When the gas-phase dissociative electron attachment e⁻ + MoCpH(CO)2 → MoH(CO)2 + Cp⁻ is calculated with r2SCAN-D4//ωB97X-D3(BJ) (remark: not checked against measurements; a ground state's spin is unsure), the thermodynamic energy threshold E_thr at 0 K is 2.40 eV.
When the gas-phase dissociative ionization e⁻ + GaMeBr → GaMe + Br⁺ + 2 e⁻ is calculated with PBE0-D3(BJ)//ωB97X-D3(BJ) (remark: not checked against measurements), the thermodynamic energy threshold E_thr at 0 K is 14.24 eV.
When the gas-phase dissociative electron attachment e⁻ + RhMeCl → RhCl + CH3⁻ is calculated with CCSD(T)//ωB97X-D3(BJ) (remark: not checked against measurements), the thermodynamic energy threshold E_thr at 0 K is 2.16 eV.
We ran PBE0-D3(BJ)//ωB97X-D3(BJ) on the gas-phase dissociative electron attachment e⁻ + CoI(CO)3 → Co(CO)3⁻ + I (remark: not checked against measurements; the double hybrid and the other functionals disagree; a ground state's spin is unsure) and found that its thermodynamic energy threshold E_thr at 0 K is 0.90 eV.
When the ionizing electron–Mo(C₂H₄)(CO)₅ collision producing Mo(C₂H₄)(CO)₄ + CO⁺ + 2e in the gas phase is calculated with r2SCAN-D4//ωB97X-D3(BJ) (remark: not checked against measurements), the thermodynamic energy threshold E_thr at 0 K is 15.41 eV.
When the gas-phase dissociative electron attachment e⁻ + Nb(NtBu)H → Nb(NtBu) + H⁻ is calculated with B2GP-PLYP-D3(BJ)//ωB97X-D3(BJ) (remark: not checked against measurements), the thermodynamic energy threshold E_thr at 0 K is 2.30 eV.
We ran CCSD(T)//ωB97X-D3(BJ) on the gas-phase dissociative ionization e⁻ + SeH(SMe) → SeH + SMe⁺ + 2 e⁻ (remark: not checked against measurements) and found that its thermodynamic energy threshold E_thr at 0 K is 11.52 eV.
We ran r2SCAN-D4//ωB97X-D3(BJ) on the gas-phase electron–SiH₂FBr collision process yielding the SiHFBr⁺ fragment ion, a neutral H atom and 2 free electrons (remark: not checked against measurements) and found that its thermodynamic energy threshold E_thr at 0 K is 11.79 eV.